β-Si<sub>3</sub>N<sub>4</sub>(0001) slab capped with 6.0 NH<sub>2</sub>/nm² and 6.0 NH/nm², etch step (*N)2(*NH)SiF + HF(g) → (*N)2SiF2···*NH2 (HF adding across the Si-N back bond (to *NH); biaxially strained by -4%), A<sub>cell</sub> = 1.38 nm² by RPBE//r²SCAN+rVV10 (remark: not checked against measurements) → adsorption energy before reaction (negative if bound) -0.53 eV
α-cristobalite SiO<sub>2</sub>(101) surface with 4.9 single silanol groups/nm², reaction O-H* + InMe2(dmp) → O-InMe(dmp)* + CH4 (first ligand exchange; dmp = 3-dimethylaminopropyl), A<sub>cell</sub> = 1.63 nm² by rev-vdW-DF2//r²SCAN+rVV10 (remark: not checked against measurements) → adsorption energy before reaction (negative if bound) -0.69 eV, reaction energy (from the separated reactants to the separated products) -1.67 eV, reaction energy (from the separated reactants to the separated products, at the best site found) -1.94 eV, reaction energy (from the separated reactants to the adsorbed products, before desorption) -1.40 eV
zb-ZnS(110), bare, etch step *ZnF + HF(g) → *ZnF-F + H (on 1 S) (HF splitting its H-F bond; once the site has reacted with 1 HF), 1.22 nm² slab cell by r²SCAN+rVV10 (remark: not checked against measurements) → adsorption energy before reaction (negative if bound) -1.31 eV, reaction energy (from the separated reactants to the product) -0.41 eV
H-covered Ge(001)-2×1, reaction SiH2Cl2(g) + H* → SiH2Cl* + HCl(g) (exchange with a surface group; the molecule's Si atom gives one of its own H atoms to the leaving group, and takes the surface's) at a surface Sn atom next to Ge, 2.56 nm² cell by rev-vdW-DF2//r²SCAN+rVV10 (remark: not checked against measurements) → adsorption energy before reaction (negative if bound) -0.24 eV, reaction energy (from the separated reactants to the separated products) 0.43 eV, reaction energy (from the separated reactants to the adsorbed products, before desorption) 0.20 eV, desorption energy of the gaseous product 0.23 eV
β-ZrF4(-111), ligand transfer F* + AlH(CH3)2 → H* + AlF(CH3)2, which hands H to a top Zr atom (originally bonded to 6 F), 1.80 nm² cell by RPBE//r²SCAN+rVV10 (remark: not checked against measurements) → adsorption energy before reaction (negative if bound) -0.38 eV, reaction energy (from the separated reactants to the separated products) 0.57 eV, reaction energy (from the separated reactants to the adsorbed products, before desorption) -0.13 eV, desorption energy of the gaseous product 0.70 eV, reaction energy (from the separated reactants to the separated products, in the surface's lowest form found) 0.21 eV
hydrogen-terminated 4H-SiC(0001) with one Si-H bond per top-layer Si atom, etch step (*C)3Si• + HCl(g) → (*C)3SiCl + H(g) (the dangling bond taking Cl from HCl), A<sub>cell</sub> = 0.98 nm² by rev-vdW-DF2//r²SCAN+rVV10 (remark: not checked against measurements; on the hexagonally stacked one of this polytype's two terraces) → adsorption energy before reaction (negative if bound) -0.15 eV, reaction energy (from the separated reactants to the separated products) -0.13 eV, reaction energy (from the separated reactants to the adsorbed products, before desorption) -0.17 eV, desorption energy of the gaseous product 0.03 eV
Ge(001)-(2×1)-Cl surface, reaction SiH2Cl2(g) + Cl* → H* + SiHCl3(g) (exchange with a surface group; the two bonds swap partners) at a surface Ge atom, in-plane supercell area 2.56 nm² by ωB97M-V//r²SCAN+rVV10 (remark: not checked against measurements) → adsorption energy before reaction (negative if bound) -0.29 eV, reaction energy (from the separated reactants to the separated products) -0.35 eV, reaction energy (from the separated reactants to the adsorbed products, before desorption) -0.62 eV, desorption energy of the gaseous product 0.26 eV
(2×1) Si(100) with Cl on every dimer atom, one each, etch step (*O)2(*SiCl)SiCl + Cl(g) → (*O)2SiCl2 + *SiCl• (Cl• breaking the Si-Si dimer bond; O inserted in two of its back bonds), 1.18 nm² slab cell by r²SCAN+rVV10 (remark: not checked against measurements; without the halogen atom's spin-orbit coupling) → adsorption energy before reaction (negative if bound) -0.31 eV